First-principles data

When MgZnC [P3m1] (3 + 3 superlattice) is calculated with SevenNet-l3i5 (machine-learned potential), the shear modulus (Hill average) is 71.79 GPa, the Young's modulus (Hill average) is 179.4 GPa, the Poisson's ratio (Hill average) is 0.250, the longitudinal speed of sound in a polycrystal is 6.802 km/s, the transverse speed of sound in a polycrystal is 3.928 km/s and the elastic Debye temperature is 565.5 K.
When tetragonal Ti4CdAu [P4/mmm] (1 + 1 superlattice) is calculated with PET-OMAD-S (machine-learned potential), the shear modulus (Hill average) is 34.96 GPa, the Young's modulus (Hill average) is 94.55 GPa, the Poisson's ratio (Hill average) is 0.352, the longitudinal speed of sound in a polycrystal is 4.335 km/s, the transverse speed of sound in a polycrystal is 2.070 km/s and the elastic Debye temperature is 269.6 K.
We ran MACE-MPA-0 (machine-learned potential) on cubic Ni4InSb [F-43m] and found that its shear modulus (Hill average) is 17.08 GPa, its Young's modulus (Hill average) is 49.05 GPa, its elastic constant C11 is 141.8 GPa, its elastic constant C12 is 119.7 GPa, its elastic constant C44 is 22.92 GPa and its highest zone-centre vibration of the computed cell is 276.0 cm⁻¹.
We ran SevenNet-l3i5 (machine-learned potential) on trigonal TiGaRuIr [P3m1] (3 + 3 superlattice) and found that its shear modulus (Hill average) is 27.08 GPa, its Young's modulus (Hill average) is 78.22 GPa, its Poisson's ratio (Hill average) is 0.444, its longitudinal speed of sound in a polycrystal is 4.785 km/s, its transverse speed of sound in a polycrystal is 1.516 km/s and its elastic Debye temperature is 210.9 K.
When HfTiZr2S2Se6 [Pm] (1 + 1 superlattice) is calculated with SevenNet-0+D3(BJ) (machine-learned potential), the shear modulus (Hill average) is 17.62 GPa, the Young's modulus (Hill average) is 44.74 GPa and the Poisson's ratio (Hill average) is 0.270.
When galena (PbS) [Fm-3m] is calculated with DFT (LDA), the shear modulus (Hill average) is 34.87 GPa, the Young's modulus (Hill average) is 88.75 GPa, the elastic constant C11 is 163.2 GPa, the elastic constant C12 is 15.95 GPa, the elastic constant C44 is 20.04 GPa and the Poisson's ratio (Hill average) is 0.273. Experiment gives it a shear modulus of 34.3 GPa (isotropic-solid value), a Young's modulus of 83.3 GPa (galena), a C11 of 126.1 GPa (rock salt, 300 K), a C12 of 29.8 GPa (300 K), a C44 of 24.8 GPa (300 K) and a Poisson's ratio of 0.28 (300 K, ultrasonic pulse-echo).
We ran PET-MAD-S 1.6 (machine-learned potential) on Hf4InGaC2 [R-3m] (1 + 1 superlattice) and found that its shear modulus (Hill average) is 91.92 GPa, its Young's modulus (Hill average) is 220.3 GPa, its elastic constant C11 is 272.6 GPa, its elastic constant C12 is 51.97 GPa, its elastic constant C13 is 45.12 GPa and its elastic constant C33 is 266.8 GPa.
When cubic NbIrSi [F-43m] is calculated with PET-OMat-S (machine-learned potential), the shear modulus (Hill average) is 92.46 GPa, the Young's modulus (Hill average) is 241.1 GPa, the elastic constant C11 is 307.9 GPa, the elastic constant C12 is 152.9 GPa, the elastic constant C44 is 104.0 GPa and the highest zone-centre vibration of the computed cell is 285.3 cm⁻¹.
We ran PET-OMat-S (machine-learned potential) on hexagonal TiNbIr2SiGe [P-6m2] (2 + 2 superlattice) and found that its shear modulus (Hill average) is 87.67 GPa, its Young's modulus (Hill average) is 230.8 GPa, its elastic constant C11 is 379.8 GPa, its elastic constant C12 is 219.6 GPa, its elastic constant C13 is 93.61 GPa and its elastic constant C33 is 339.2 GPa.
When trigonal Ir3PtCo2 [P3m1] is calculated with PET-OMat-S (machine-learned potential), the shear modulus (Hill average) is 107.7 GPa, the Young's modulus (Hill average) is 284.0 GPa, the elastic constant C11 is 464.8 GPa, the elastic constant C12 is 180.2 GPa, the elastic constant C13 is 161.1 GPa and the elastic constant C33 is 422.2 GPa.
When tetragonal Os2MnCoSn8 [P42_12] (2 + 2 superlattice) is calculated with SevenNet-0 (machine-learned potential), the shear modulus (Hill average) is 15.21 GPa, the Young's modulus (Hill average) is 42.85 GPa, the Poisson's ratio (Hill average) is 0.408, the longitudinal speed of sound in a polycrystal is 3.148 km/s, the transverse speed of sound in a polycrystal is 1.239 km/s and the elastic Debye temperature is 153.6 K.
When AgCu2InBi2 [P-4m2] is calculated with PET-OMat-S (machine-learned potential), the shear modulus (Hill average) is 17.44 GPa, the Young's modulus (Hill average) is 47.62 GPa, the elastic constant C11 is 80.33 GPa, the elastic constant C12 is 50.47 GPa, the elastic constant C13 is 45.35 GPa and the elastic constant C33 is 85.72 GPa.
When monoclinic CrMnAsP [Pm] (1 + 1 superlattice) is calculated with SevenNet-0 (machine-learned potential), the shear modulus (Hill average) is 58.90 GPa, the Young's modulus (Hill average) is 153.5 GPa, the highest zone-centre vibration of the computed cell is 308.6 cm⁻¹, the Poisson's ratio (Hill average) is 0.303, the longitudinal speed of sound in a polycrystal is 5.609 km/s and the transverse speed of sound in a polycrystal is 2.980 km/s.
When orthorhombic Co4NiAg [Amm2] is calculated with PET-OMat-S (machine-learned potential), the shear modulus (Hill average) is 74.08 GPa, the Young's modulus (Hill average) is 193.0 GPa, the Poisson's ratio (Hill average) is 0.303, the longitudinal speed of sound in a polycrystal is 5.315 km/s, the transverse speed of sound in a polycrystal is 2.827 km/s and the elastic Debye temperature is 410.6 K.
When trigonal Ni2Au [P-3m1] is calculated with EAM (force field), the shear modulus (Hill average) is 35.65 GPa, the Young's modulus (Hill average) is 97.92 GPa, the elastic constant C11 is 185.0 GPa, the elastic constant C12 is 103.8 GPa, the elastic constant C13 is 95.29 GPa and the elastic constant C33 is 202.0 GPa.
We ran PET-MAD-S 1.6 (machine-learned potential) on SrPt2SnSi [P4/nmm] and found that its shear modulus (Hill average) is 35.79 GPa, its Young's modulus (Hill average) is 96.52 GPa, its elastic constant C11 is 159.5 GPa, its elastic constant C12 is 61.36 GPa, its elastic constant C13 is 90.15 GPa and its elastic constant C33 is 156.1 GPa.